Cd3Zn3S4Se2 (P1), neutral Se-on-S antisite (site 1 of 2), 36-atom cell, from the pure elements by DFT-HSE06 (remark: doubtful: it includes the strain energy of another functional's geometry) -> defect formation energy 0.2 eV
VZn7 (Fm-3m), neutral Vac_Zn center (next to 2 V and 10 Zn), 32-atom cell, V-rich growth conditions by DFT-PBEsol (remark: doubtful) -> defect formation energy 0.1 eV
AsIn6N5 (P31m), neutral As_In center (site 3 of 3), 36-atom supercell, referenced to the pure elements by r2SCAN+D4 (remark: doubtful: it includes the strain energy of another functional's geometry) -> defect formation energy 2.2 eV
Nb2Te3 (P21/m), neutral V_Te center (5-fold site), 30-atom cell, Te-rich growth conditions by DFT-HSE06 (remark: doubtful: it includes the strain energy of another functional's geometry) -> defect formation energy 2.9 eV
Mo3S6Te2Ti (P1), neutral V_S center (site 5 of 6), 24-atom supercell, referenced to the pure elements by rVV10 (remark: doubtful: it relaxed to a cell whose proportions differ from the given one's by over 8%) -> defect formation energy 3.4 eV
LaPt5Sb (P-1), neutral Sb_Pt center (site 1 of 5), 42-atom supercell, referenced to the pure elements by r2SCAN+rVV10 (remark: doubtful: it includes the strain energy of another functional's geometry) -> defect formation energy -0.2 eV
Au3BaSi (R3), neutral V_Au center, 35-atom supercell, referenced to the pure elements by DFT-r2SCAN (remark: doubtful: it includes the strain energy of another functional's geometry) -> defect formation energy 0.4 eV
Au7Sr2Zn (P-4m2), neutral V_Sr center, 30-atom supercell, referenced to the pure elements by DFT-PBEsol -> defect formation energy 3.6 eV
Nb6WPt (I4/mmm), neutral Nb vacancy (14-fold site), 32-atom cell, from the pure elements by DFT-PBEsol -> defect formation energy 3.3 eV
Mg2N2Zn (C2/m), neutral Cu_i center, 40-atom supercell, referenced to the pure elements by PET-MAD-S 1.6 (machine-learned potential) -> defect formation energy 1.9 eV
ClHSZr (R3m), neutral V_Zr center, 28-atom supercell, referenced to the pure elements by r2SCAN+D3(BJ) -> defect formation energy 6.6 eV
Cl2F2Tc (Cmmm), neutral Tc_Cl center, 30-atom supercell, referenced to the pure elements by optB88-vdW (remark: doubtful: it includes the strain energy of another functional's geometry) -> defect formation energy 3.0 eV
ordered GaP0.125As0.75Sb0.125 (Pm), neutral V_As center (site 1 of 6), 32-atom supercell, referenced to the pure elements by DFT-HSE06 (remark: doubtful: it includes the strain energy of another functional's geometry) -> defect formation energy 3.3 eV
Mo15Nb (Pm-3m), neutral B_i center, 32-atom cell, Nb-rich growth conditions by PET-OMAD-S (machine-learned potential) -> defect formation energy 1.6 eV
Ag8AuIn3 (P3m1), neutral Au_Ag center (site 7 of 8), 48-atom supercell, referenced to the pure elements by r2SCAN+D3(BJ) -> defect formation energy -0.2 eV
Cl2O2Pb2Sr (C2/m), neutral Pb_Sr center, 28-atom supercell, referenced to the pure elements by MACE-MPA-0 (machine-learned potential) (remark: doubtful: it includes the strain energy of another functional's geometry) -> defect formation energy 3.9 eV
Co4FeNb (F-43m), neutral Co_Fe center, 24-atom supercell, referenced to the pure elements by OFR2 (remark: doubtful: it includes the strain energy of another functional's geometry) -> defect formation energy 0.1 eV
AlAu5Pd6 (Immm), neutral V_Au center (site 2 of 3), 24-atom supercell, referenced to the pure elements by DFT (LDA) (remark: doubtful: it includes the strain energy of another functional's geometry) -> defect formation energy 2.0 eV
Ga3PSb2 (R3), neutral Ga_Sb center (site 2 of 2), 24-atom supercell, referenced to the pure elements by DFT (LDA) (remark: doubtful: it includes the strain energy of another functional's geometry) -> defect formation energy 1.3 eV
Pt9In2Bi (P4/mmm), neutral Bi-on-In antisite, 24-atom cell, from the pure elements by r2SCAN+SOC (remark: doubtful: it includes the strain energy of another functional's geometry) -> defect formation energy 2.3 eV
As3Mg4 (I-43d), neutral Mg_i center, 56-atom cell, Mg-rich growth conditions by MS0 (remark: doubtful: it includes the strain energy of another functional's geometry) -> defect formation energy -0.2 eV
Cr3FeMn2O8 (R-3m), neutral V_Cr center, 28-atom supercell, referenced to the pure elements by DFT-HSE06 (remark: doubtful: it includes the strain energy of another functional's geometry) -> defect formation energy 9.0 eV
MgZrGa2 (P4/mmm), neutral Mg-on-Ga antisite, 32-atom cell, from the pure elements by DFT-r2SCAN -> defect formation energy 0.7 eV
C3Hf5N3Zr (P3m1), neutral V_N center (site 1 of 3), 36-atom supercell, referenced to the pure elements by DFT-HSE06 (remark: doubtful: it includes the strain energy of another functional's geometry) -> defect formation energy 3.2 eV
Ca2Sr2Zn3 (R-3m), neutral Ca_i center, 28-atom supercell, referenced to the pure elements by GAM (remark: doubtful: it includes the strain energy of another functional's geometry) -> defect formation energy 0.4 eV
Hg4ZnSe2Te3 (Imm2), neutral Se interstitial, 30-atom cell, from the pure elements by DFT-r2SCAN (remark: doubtful: it includes the strain energy of another functional's geometry) -> defect formation energy 1.1 eV
V2WMoS8 (P3m1), neutral Mo-on-V antisite (site 1 of 2), 36-atom cell, from the pure elements by PET-OMat-S (machine-learned potential) (remark: doubtful: it includes the strain energy of another functional's geometry) -> defect formation energy 0.0 eV
AuCr4GaS8 (F-43m), neutral V_Cr center, 28-atom supercell, referenced to the pure elements by WC (remark: not the ground state; doubtful: it includes the strain energy of another functional's geometry) -> defect formation energy 3.4 eV
ordered In0.125Ga0.875P0.625As0.375 (Pm), neutral As_P center (site 3 of 5), 32-atom supercell, referenced to the pure elements by DFT (LDA) (remark: doubtful: it includes the strain energy of another functional's geometry) -> defect formation energy 0.1 eV
ordered Ga0.25Al0.75As (P3m1), neutral V_Al center (site 6 of 6), 64-atom supercell, referenced to the pure elements by DFT-r2SCAN -> defect formation energy 4.3 eV
Ca2AgN (Cmcm), neutral N vacancy, 32-atom cell, from the pure elements by DFT-HSE06 (remark: doubtful: it includes the strain energy of another functional's geometry) -> defect formation energy 1.6 eV
InMg9Sn2 (P4/mmm), neutral H_i center, 24-atom supercell, referenced to the pure elements by optB86b-vdW (remark: doubtful: it includes the strain energy of another functional's geometry) -> defect formation energy 0.1 eV